First-principles data

Q: What does r²SCAN give for monoclinic Mg₂Ag₃Ga₂ in C2/m?
A: The ε1 at 633 nm is -4.4 and the ε″(633 nm) is 23.

Q: What does r²SCAN give for orthorhombic La₂PdAuZn₄ in Amm2?
A: The ε1 at 633 nm is -1.3 and the ε″(633 nm) is 20.

Task: estimate the r²SCAN result for tetragonal ZrNb₂Mo in P4/mmm.
Answer: ε1 at 633 nm -5.6 and ε″(633 nm) 29

Task: estimate the r²SCAN result for Ti2Mo in C2/m.
Answer: ε1 at 633 nm -0.87 and ε″(633 nm) 22

Q: What does r²SCAN give for tetragonal Ca₅Pd₄Ag in P4/mmm?
A: The ε1 at 633 nm is -11 and the ε″(633 nm) is 6.6.

Task: estimate the r²SCAN result for orthorhombic La₃Ni₃Ir in Cmcm.
Answer: ε1 at 633 nm 2.0 and ε″(633 nm) 26

Task: estimate the r²SCAN result for Li2CaSn in Fm-3m.
Answer: ε1 at 633 nm 15 and ε″(633 nm) 11

Task: estimate the r²SCAN result for InMo₆S₈ Chevrel phase.
Answer: ε1 at 633 nm 7.2 and ε″(633 nm) 14

Task: estimate the r²SCAN+rVV10 result for As in Cmce.
Answer: ε1 at 633 nm 18 and ε″(633 nm) 6.8

Task: estimate the r²SCAN result for rhombohedral SrAgAuIn in R3m.
Answer: ε1 at 633 nm -10 and ε″(633 nm) 5.7

Q: What does r²SCAN give for orthorhombic YPt₃O₆ in Cmmm?
A: The ε1 at 633 nm is 9.0 and the ε″(633 nm) is 6.5.

Q: What does r²SCAN give for tetragonal Mg₃ZrCd₄ in P4/mmm?
A: The ε1 at 633 nm is -5.8 and the ε″(633 nm) is 24.